{"formula": "ZnCuSi", "sg": "P-62m", "xc": "SevenNet-0 (machine-learned potential)", "lowest optical phonon at the zone centre (negative if imaginary) [cm⁻¹]": 48.53}